formula & case & functional & remark & result \\
\hline
α-cristobalite SiO2(101) surface with 4.9 single silanols/nm² & etch step (*O)3SiBr + HF(g) → (*O)2SiBrF + *OH (HF breaking the Si-O back bond), cell area 1.63 nm² & transition-state theory on HSE06-D3(BJ)//r²SCAN+rVV10 with a CCSD(T) cluster correction & r2SCAN+rVV10 missed its lab check on barriers & decadic logarithm of the barrier-crossing frequency per vacant site in s⁻¹ from the gas at 1 Torr and 25 °C -17.8; decadic logarithm of the barrier-crossing frequency per vacant site in s⁻¹ from the gas at 1 Torr and 250 °C -9.2; decadic logarithm of the barrier-crossing frequency per vacant site in s⁻¹ from the gas at 1 Torr and 600 °C -4.6; log10 k (k in s⁻¹, reaction from the adsorbed state, 25 °C) -16.5; log10 k (k in s⁻¹, reaction from the adsorbed state, 250 °C) -4.2; log10 k (k in s⁻¹, reaction from the adsorbed state, 600 °C) 2.3 \\
Si(100) 2×1 with both atoms of every dimer bearing one Br & etch step (*Si)2(*SiBr)SiBr + Br2(g) → (*Si)2SiBr2 + *SiBr2 (Br2 breaking the Si-Si dimer bond), 1.18 nm² supercell & transition-state theory on HSE06-D3(BJ)//r²SCAN+rVV10 & r2SCAN+rVV10 missed its lab check on barriers; a lower path may exist & common logarithm of the reaction frequency per free site in s⁻¹ at 25 °C, gas supplied at 1 Torr -11.1; common logarithm of the reaction frequency per free site in s⁻¹ at 250 °C, gas supplied at 1 Torr -5.5; common logarithm of the reaction frequency per free site in s⁻¹ at 600 °C, gas supplied at 1 Torr -2.4; log10 of the surface reaction rate constant in s⁻¹ at 25 °C, from the adsorbed state -5.0; log10 of the surface reaction rate constant in s⁻¹ at 250 °C, from the adsorbed state 2.3; log10 of the surface reaction rate constant in s⁻¹ at 600 °C, from the adsorbed state 6.1 \\
hydrogen-passivated silicon (001) surface with 2×1 periodicity & reaction Si2H6(g) + H* → Si2H5* + H2(g) (exchange with a surface group; the molecule's Si atom gives one of its own H atoms to the leaving group, and takes the surface's) at a surface Ge atom next to Ge, 2.36 nm² supercell & transition-state theory on r²SCAN+rVV10 & not checked against measurements & log10 of the number of barrier crossings per second per free site from the gas at 1 Torr, 400 °C -10.3; log10 of the number of barrier crossings per second per free site from the gas at 1 Torr, 600 °C -7.0; log10 of the number of barrier crossings per second per free site from the gas at 1 Torr, 800 °C -4.9; log10 of the number of barrier crossings per second per free site from the gas at 1 Torr, 1000 °C -3.5; log10 of the surface reaction rate constant in s⁻¹, starting from the adsorbed state, at 400 °C -1.9; log10 of the surface reaction rate constant in s⁻¹, starting from the adsorbed state, at 600 °C 1.7 \\